Computed values

Calculations on Li on Zn's site in Ag2ZnGeSe4 (I-4) (in the growth that favours it most) with r2SCAN with HSE06 band edges yield an E_f(q = 0, E_F = E_VBM) of 0.75 eV and an E_f(q = -1, E_F = E_VBM) of 0.80 eV.